{"formula": "cupric chloride", "case": "two-dimensional (2D) nanosheet, uniaxially strained in-plane by -2.4%, normal to a shortest lattice vector", "xc": "HSE03", "remark": "doubtful: this k-mesh is coarse for a metal", "E_vac − E_CBM [eV]": 5.60}